Formula & Case & Theory & Remark & Ga 1s binding energy shift in the initial-state approximation, relative to the Ga mean in the pristine film [eV] & Initial-state Ga 1s core-level binding energy shift relative to the same atom in the defect-free structure [eV] \\
\hline
amorphous form of InGaZnO4 & Ga atom (bonded to 4 O; to 5 O without the defect; 3.60 Å from the defect) at interstitial H (charge -1; as a hydroxyl; nearest metals Ga at 2.4 Å, Ga at 2.6 Å, Zn at 2.9 Å, In at 2.9 Å and Zn at 3.0 Å) & r²SCAN & not checked against measurements; a learned potential made the glass; it may ionize in a larger cell; metals trap two of the electrons, and in HSE06 such forms are almost never as stable as charge +1; includes a lasting rearrangement of the glass; without the cell's charged background, about 0.2 eV higher per unit of positive charge; with the core hole its sign may differ & -0.13 & 0.30 \\